Calculated properties

1. Ta-Nb-Mo-Co compound TaNb2MoCo8 (space group #156), Ir substitutional on Co (Ir_Co) (site 2 of 4), 1/24 substitution: r2SCAN meta-GGA density of states within about 0.4 eV of the Fermi energy 1.193 states/eV per atom, spin polarization near the Fermi level -19.30 %, total spin magnetic moment of the cell 35.48 μ_B, maximum local spin moment 1.652 μ_B
2. TeSO4 (space group #46): HSE06 hybrid DFT cell volume per atom 15.3 Å3/atom
3. Hf-Co-Sn compound Hf2CoSn (space group #11), (100)-oriented surface, 10.9 Å thin film: HSEsol computed bandgap energy 0.00 eV
4. hafnium niobium molybdenum carbide (HfNb2MoC4) (space group #12): PET-MAD-S 1.6 (machine-learned potential) ΔHf -0.62 eV atom⁻¹
5. Ti-Mn-Pd-Zn compound TiMnPd6Zn8 (space group #139): r2SCAN meta-GGA (remark: doubtful) ΔHf -0.47 eV atom⁻¹
6. Ba2CoAgN (space group P4/mmm), Fe substituting for Co, 1 in 6: r2SCAN meta-GGA (remark: doubtful) density of states within about 0.4 eV of the Fermi energy 0.458 states/eV per atom, spin polarization near the Fermi level 2.18 %, total spin magnetic moment of the cell 1.253 μ_B, maximum local spin moment 2.436 μ_B
7. Ti2Hf2MoC5 (space group R-3m), V substituting for Hf, 1 in 8: HSE06 hybrid DFT density of states within about 0.4 eV of the Fermi energy 0.171 states/eV per atom
8. Te2Se, neutral Te vacancy (V_Te) (3-fold site) in a sheet, supercell of 48 atoms: r2SCAN meta-GGA (remark: doubtful) electron affinity (EA) 4.84 eV